ThAuSi [P-6m2]
functional: anisotropic Eliashberg theory in PBEsol
superconducting temperature by anisotropic Eliashberg theory: 7.8 K

RuB₃ [#187]
functional: anisotropic Eliashberg theory in PBEsol
superconducting temperature by anisotropic Eliashberg theory: 5.6 K